{"formula": "aqueous cleavage of the Si-Si bond of Si(OH)-Si at a corner of a ten-atom cage cut from silicon and capped with H, as on a (111) face (a cluster model of silicon) by water", "case": "direct mechanism in pure water, no adduct, 3 extra explicit H2O, alternative to the lowest-energy path found", "xc": "LC-ωPBE-D3(BJ)/SMD//B3LYP-D4", "remark": "this method missed its lab check", "Gibbs energy of activation at 25 °C taken as the largest increase from the reactants or any preceding minimum [kJ mol⁻¹]": 122.5}
{"formula": "amorphous 1:1:4 indium-gallium-zinc oxide", "case": "O atom (bonded to 1 Ga and 3 Zn at 1.88 to 2.20 Å), pristine, quenched model 1", "xc": "HSE06 on r²SCAN geometries", "remark": "such values missed their lab check; a learned potential made the glass", "C_Q(¹⁷O) [MHz]": -2.60}